Q: What does PBEsol ΔSCF on r2SCAN+rVV10 geometries give for a C atom (in C9H17HfN2O3; bonded to H and 2 C; C-C 1.34 to 1.48 Å) of the adsorbed product of the step O-Hf(C5H5)(NMe2)2* + O3 → O-Hf(NMe2)2(C5H5O3)* (earlier: HfCp(NMe2)3 binds at O-H and loses NMe2 as HNMe2) on α-cristobalite SiO2(101) with 4.9 single silanols per nm² (coverage 0.61 per nm²) (remark: its lab check passed, but had no case like this; the product may have lower forms)?
A: The EB(C 1s) (adsorbate-free surface E_vac = 0, calibrated to one experimental line) is 290.06 eV.